* Fr4OCl2, slab cut parallel to the (100) plane, around 14 Å in thickness, indices relative to the ordered structure's axes: HISS+SOC calculated smallest direct gap 1.791 eV
* InGa2AlSb4 [P-42m], Hg substituting for Ga, 1 in 8: LDA (remark: doubtful: it includes the strain energy of another functional's geometry) substitutional energy 0.64 eV